DFT results

When Cs2O6P2Sr [R-3m] is calculated with r²SCAN, the volume is 17.6 Å³ per atom.

When Ca2MnMo7NaO32Sr5 [P-4] is calculated with r2SCAN+rVV10, the volume is 13.8 Å³ per atom.